Simulation summary

crystal & method & resistivity times mean free path along worst axis [×10⁻¹⁶ Ω m²] \\
\hline
D022-Al3Sc & r2SCAN & 11.0 \\